{"compound": "Zn3InFeO6 (zinc indium iron oxide)", "space_group": "No. 160", "system": "neutral O vacancy defect (Vac_{O}) (site 4 of 6), 33-atom simulation cell, with respect to the elemental phases", "method": "HSE06", "remark": "not the ground state; doubtful: it includes the strain energy of another functional's geometry", "defect formation energy [eV]": 4.29}
{"compound": "NbVO5", "space_group": "Pnma", "system": "H substituting for O (site 3 of 4), 1 in 20", "method": "r2SCAN", "a-axis lattice constant [Å]": 11.97, "b [Å]": 5.558, "c-axis lattice parameter [Å]": 6.937, "⟨dNN⟩ at the dopant site [Å]": 1.676, "relative change in volume per atom [%]": -0.015}
{"compound": "intermetallic La4PdAg3", "space_group": "No. 123", "system": "Li dopant on an Ag site (Li_{Ag}) (14-fold site), 1 of 12 replaced", "method": "AM05", "remark": "doubtful: it includes the strain energy of another functional's geometry", "substitution energy E_sub [eV]": 0.57}
{"compound": "intermetallic TiAl", "space_group": "No. 141", "system": "neutral Ti-on-Al antisite defect (Ti_{Al}), 36-atom supercell, Ti-rich conditions", "method": "MACE-MPA-0 (machine-learned potential)", "defect formation energy [eV]": 0.01}
{"compound": "Zr4C2O", "space_group": "No. 12", "method": "SevenNet-l3i5 (machine-learned potential)", "wavenumber of the lowest-lying optical phonon at the Brillouin zone centre (negative if imaginary) [cm-1]": 138.2}
{"compound": "W2VMoS2Te5Se", "space_group": "P1", "method": "rev-vdW-DF2", "E_form [eV atom⁻¹]": -0.39}
{"compound": "intermetallic TaRuPd2", "space_group": "No. 123", "system": "Hf dopant on a Ta site (Hf_{Ta}), 1 of 8 replaced", "method": "WC", "mean density of states in a window of roughly ±0.4 eV centred on EF [states/eV per atom]": 0.703}
{"compound": "intermetallic HfAuCuIn", "space_group": "No. 216", "method": "r2SCAN", "E_form [eV atom⁻¹]": -0.30}
{"compound": "intermetallic Nb4Pt5Sn5", "space_group": "No. 1", "system": "Zn dopant on a Pt site (Zn_{Pt}) (7-fold site), 1 of 10 replaced", "method": "HSE06", "remark": "doubtful: the moment doesn't fit the electron count, so bands are partly filled on this k-mesh", "computed largest energy gap near the Fermi level [eV]": 0.581, "computed energy of the lowest unoccupied state relative to the highest occupied state [eV]": 0.000, "net magnetic moment of the simulation cell (spin only) [Bohr magnetons]": 1, "largest local spin magnetic moment μ_spin [Bohr magnetons]": 0.542}
{"compound": "Ta5Mo2", "space_group": "C2/m", "system": "(001) surface, 14.3 Å film", "method": "HSE06", "work function [eV]": 3.71}
{"compound": "CaAu6Ge2 (calcium gold germanide)", "space_group": "No. 123", "method": "PBEsol", "mean density of states in a window of roughly ±0.4 eV centred on EF [states/eV per atom]": 0.311}
{"compound": "SrIn2P2 (strontium indium phosphide)", "space_group": "No. 166", "system": "(11-20) surface, slab thickness = 4.1 Å", "method": "HSEsol", "electron affinity (EA) [eV]": 2.47}
{"compound": "intermetallic NbMo11Al4", "space_group": "No. 38", "system": "neutral Mo vacancy defect (Vac_{Mo}) (site 5 of 6), 32-atom simulation cell, with respect to the elemental phases", "method": "AM05", "remark": "doubtful: it includes the strain energy of another functional's geometry", "defect formation energy [eV]": 4.06}
{"compound": "Sc10Ge4N3", "space_group": "No. 139", "method": "r2SCAN", "a-axis lattice constant [Å]": 4.312, "c-axis lattice parameter [Å]": 31.48}
{"compound": "intermetallic VCr(010) surface", "space_group": "No. 65", "system": "slab thickness = 8.3 Å", "method": "LDA (VWN)", "remark": "doubtful: it includes the strain energy of another functional's geometry", "surface formation energy [J m-2]": 3.19}
{"compound": "La2H5", "space_group": "I41/amd", "system": "(110) surface, 7.8 Å film", "method": "PBEsol", "z_max − z_min of the slab's atomic positions [Å]": 6.089, "minimum distance between any two atoms [Å]": 2.262}